{"compound": "amorphous SiO2 with 4.1×10¹⁴ OH/cm²", "system": "HfCl4 adsorbed on a full inhibitor layer of (tert-butyl)(dimethylamino)dimethylsilane (bound by SiMe2(tBu)(NMe2) + H* → SiC6H15* + C2H7N; 2.1 per nm²), less one molecule per cell,, slab cell with a surface area of 1.45 nm²", "method": "r²SCAN+rVV10", "remark": "not checked against measurements; one patch of a glass that a learned potential made; the slab has a lower form", "energy of molecular adsorption, with negative values meaning bound [eV]": -1.16}
{"compound": "N-MoO2Br* on AlN(0001) (surface Al terminated by 75% NH2 and 25% NH3), formed by reaction of MoO2Br2 with N-H* and elimination of HBr", "system": "H2 adsorbed, slab cell with a surface area of 1.00 nm²", "method": "r²SCAN+rVV10", "remark": "not checked against measurements; the polar slab has an unscreened field; the precursor's own reaction is doubtful", "energy of molecular adsorption, with negative values meaning bound [eV]": -0.08}